Simulation summary

Task: estimate the ωB97M(2)//PBE0-D3(BJ) result for the gas-phase reaction RuI → Ru + I (remark: not checked against measurements; spin-orbit coupling is treated only roughly).
Answer: bond-breaking enthalpy at 298 K 258.1 kJ/mol